Calculated properties

Calculations on CoIr3Sb4Se4 (space group R3) (on the lattice of CoIr3Sb4Te4) with r2SCAN (remark: without LO-TO splitting) yield a top optical phonon of 215 cm⁻¹.
With PBEsol, we obtain for MgHgZnS3 (space group Imm2) (remark: without LO-TO splitting) a top optical phonon of 359 cm⁻¹.